Calculations on a Zn atom (bonded to 4 O at 1.93 to 2.18 Å) in amorphous InGaZnO4 (defect-free, quenched sample 1) with r²SCAN with semicore states (remark: such values missed their lab check; a learned potential made the glass) yield a quadrupole coupling C_Q of ⁶⁷Zn of 24.6 MHz.